bare Ir(111), ordered monolayer of the sulfonic acid C4H10O3S (R-SO3H → RSO3* + ½ H2, R = butyl), 3.93 molecules per nm², 1 per cell
functional: BEEF-vdW on rev-vdW-DF2 geometries
remark: not checked against measurements
work function Φ of the uncoated substrate: 5.71 eV

adsorbate-free W2N(001) (tetragonal, β-Mo2N prototype), ordered monolayer of the thiol C6H6S (R-SH → RS* + ½ H2, R = phenyl), 3.64 molecules per nm², 2 per cell
functional: r2SCAN+rVV10 on rev-vdW-DF2 geometries
remark: not checked against measurements
work function Φ of the uncoated substrate: 3.92 eV

bare RuO2(110), ordered monolayer of the phosphonic acid C4H11O3P (R-PO(OH)2 → RPO3H* + H*, R = butyl, H* on a surface anion), 5.1 molecules per nm², 2 per cell
functional: BEEF-vdW on rev-vdW-DF2 geometries
remark: not checked against measurements; r2SCAN+rVV10's magnetism here may be an artefact
work function Φ of the uncoated substrate: 5.78 eV